Simulation summary

formula	symmetry	case	method	remark	result
IrS5Y6	C2/m, no. 12	recoil-free γ-ray resonance absorption by iridium-193	DFT-r2SCAN	-	quadrupole splitting (Ir) 1.28 mm/s; field gradient Vzz (Ir) 8.20 ×10²¹ V/m²; field gradient's asymmetry (Ir) 0.30
SrMg2WN4	Pmn21	-	DFT-r2SCAN	-	hole polaron mass 3.4 m_e
Ba2CuPtZn6	R-3m, no. 166	-	DFT-r2SCAN	-	field gradient Vzz (Pt) 5.86 ×10²¹ V/m²; field gradient's asymmetry (Pt) 0.00
indium gallium zinc oxide (ZnInGaO4)	R3m, no. 160	Ba_{Zn} center, in the growth limit that most favours this defect	r2SCAN with HSE06 band edges	-	formation energy with Fermi level at valence band top (charge 0) 2.54 eV
Ni2P2Zr	P-3m1, no. 164	-	DFT-r2SCAN	-	Neel temperature 86 K; fastest magnon speed 35 km/s
hexagonal GaMn3	-	V_{Ga}^{0} center, gallium-rich environment	DFT-r2SCAN	ends as Mn on Ga's site, 4.8 Å from a vacancy of Mn	change of net moment -7.4 μB
Ca2NiAu3Al4	P-4m2	-	DFT-r2SCAN	-	universal anisotropy index 0.20
InSe monolayer contacted by IrTe2	-	-	r2SCAN+rVV10	-	unrelaxed work of separation 0.333 J/m²; spacing 3.16 Å; change of vacuum level on adding the sheet -0.126 eV
monoclinic hafnia	-	Ho_{Hf} center, in the growth limit that most favours this defect	r2SCAN with HSE06 band edges	-	formation energy with Fermi level in mid gap -0.25 eV
PbI2/Sb2Te2Se heterobilayer	-	-	r2SCAN+rVV10 with HSE06 band edges	-	electron barrier from the lower sheet into the upper 0.103 eV
Al3HfSc5	P6_3/mcm, no. 193	-	DFT-r2SCAN	-	quadrupole coupling size (Al) 2.85 MHz; highest NQR line (Al) 0.856 MHz
CaGa5Ir2	Immm, no. 71	-	DFT-r2SCAN	-	quadrupole coupling size (Ir) 345 MHz; highest NQR line (Ir) 191 MHz